First-principles data

Within r2SCAN+rVV10, Hf(OiPr)4 adsorbed on α-cristobalite SiO2(101) with 2.4 OSiMe3 and 2.4 OH per nm² (coverage 0.61 per nm², intact) (remark: one of several forms of this termination) is found to have a surface deformation energy of 0.10 eV, a ΔE_def of the adsorbate of 0.04 eV, an interaction energy of the deformed adsorbate and surface of -1.01 eV and an E_ads,nl (nonlocal dispersion part of the adsorption energy) of -0.80 eV.